Calculated properties

Calculations on an O atom (bonded to 1 In and 2 Ga; 3.06 Å from the defect) at an O vacancy (charge +2; the missing O was bonded to 3 In and 1 Zn; nearest metals In at 2.1 Å, Zn at 2.2 Å, In at 2.4 Å, In at 2.9 Å and Ga at 3.0 Å) in glassy InGaZnO<sub>4</sub> with HSE06 on r2SCAN geometries (remark: such values missed their lab check; a learned potential made the glass) yield a quadrupole coupling C_Q of ¹⁷O of 5.79 MHz.